HSE06 run on Lu6Ge4O17 (P2/c), Ge_Lu defect, 4g site at (0.33, 0.41, 0.69) (remark: further charges may be stable) finished: (1−/1+) charge transition level above the VBM = 3.59 eV, (1−/1+) charge transition level below the CBM = 1.78 eV